We ran PBEsol on a single W adatom on the Ru(0001) surface whose outermost layer is one-quarter Sb (remark: the adatom is metastable, as it's lower once it enters or rearranges the surface; the added element's arrangement is assumed) and found that its adatom–Ru bond length (shortest) at the most stable site is 2.32 Å, its adatom height at the lowest-energy site, relative to the outermost atom of the clean surface is 1.30 Å, its Bader charge q in the most favorable site is 0.45 e and its abs(μ<sub>spin</sub>) on the adatom (Hirshfeld, lowest site) is 0.00 Bohr magnetons.